Within HSE06 on r2SCAN+rVV10 geometries, antipolar orthorhombic (Pbca) ZrO2 with Ga on 6.25% of the cation sites, Sc on 6.25% of the cation sites and compensating vacancies on 3.12% of the O sites (stress-free, one quasi-random Zr28Ga2Sc2O62 cell) (remark: not checked against measurements; the polar phase is strongly distorted) is found to have an energy relative to the polar Pca21 phase of 8.7 meV per formula unit.
Within HSE06 on r2SCAN+rVV10 geometries, 12.5 cat.% Gd + 6.25 cat.% Ce co-doped tetragonal Hf₀.₅Zr₀.₅O₂ (P42/nmc) with compensating O vacancies on 3.12% of O sites (fully relaxed Hf₁₃Zr₁₃Gd₄Ce₂O₆₂ supercell, one special quasi-random structure) (remark: the same calculation in r2SCAN+rVV10 missed its lab check; the polar phase is strongly distorted; a more distorted form of the stress-free polar phase is lower; the tetragonal cell is distorted, and is tetragonal only on average; nearer to cubic than to tetragonal) is found to have an energy relative to the polar Pca21 phase of -30.5 meV per formula unit.
monoclinic Hf₀.₅Zr₀.₅O₂, space group P21/c (fully relaxed Hf₁₆Zr₁₆O₆₄ supercell, one special quasi-random structure) was studied in r2SCAN+rVV10 (remark: not checked against measurements), where its energy relative to the polar Pca21 phase equals -38.9 meV per formula unit.
antipolar orthorhombic (Pbca) ZrO2 with Mn on 6.25% of the cation sites and compensating vacancies on 3.12% of the O sites (stress-free, one quasi-random Zr30Mn2O62 cell) was studied in DFT-PBEsol (remark: not checked against measurements), where its energy relative to the polar Pca21 phase equals -8.3 meV per formula unit.